{"formula": "tetragonal In2NAs", "sg": "P-4m2", "case": "-2.4% biaxial strain parallel to (001), zero out-of-plane strain", "xc": "v2-sregTM", "calculated bandgap energy [eV]": 0.00}
{"formula": "tetragonal ordered Cs0.5Rb0.5LiTe", "sg": "P4mm", "xc": "DFT (r2SCAN)", "formation enthalpy [eV atom⁻¹]": -1.26}